First-principles data

Crystal & Symmetry & Case & Theory & Remark & Result \\
\hline
dinickel silicide (Ni$_{2}$Si) & Pnma, orthorhombic & diffusion of interstitial He, in the fastest direction, along [010] & PBEsol + harmonic transition-state theory on rescaled r²SCAN geometries and vibrations & not checked against measurements; an unconverged hop may be higher; most of the impurity would be trapped at vacancies, so a measured diffusivity would be lower & log10 of the diffusion coefficient in m²/s at 100 °C -10.0; log10 of the diffusion coefficient in m²/s at 400 °C -8.1; log10 of the diffusion coefficient in m²/s at 800 °C -7.2; Arrhenius activation energy E$_{a}$ of diffusion at 400 °C 0.32 eV; log₁₀[D₀/(m² s⁻¹)] at 400 °C -5.8 \\
monoclinic HfO2 & P21/c & Si on Hf's site next to Zr on Hf's site, charge -1, spin 1/2, about C1 symmetry, nucleus: O with 1 Si at 1.67 Å and 2 Hf at 2.10 to 2.18 Å, 1.67 Å from the atom with the most spin & HSE06 & - & p-orbital spin population in the atom's PAW sphere 0.040 electrons \\